Calculated properties

r²SCAN+rVV10 gives triclinic WGa$_{11}$Se$_{30}$ (#1) (remark: the magnetic order is undecided) a maximum atomic magnetic moment μ$_{max}$ of 0.49 μB, a J$_{s}$ of 0.01 T and a magnetic energy difference ΔE = E$_{other}$ − E$_{FM}$ (lowest-energy other order) of 0.0 meV per magnetic atom.
r²SCAN+U+rVV10 gives monoclinic Mn$_{3}$Ni$_{2}$O$_{8}$ (#12) a maximum atomic magnetic moment μ$_{max}$ of 2.58 μB, a J$_{s}$ of 0.46 T and a magnetic energy difference ΔE = E$_{other}$ − E$_{FM}$ (lowest-energy other order) of -56 meV per magnetic atom.